DFT results

* ordered CdSe0.5Te0.5 (space group I-42d): PET-OMat-S (machine-learned potential) cell volume per atom 33.0 Å3/atom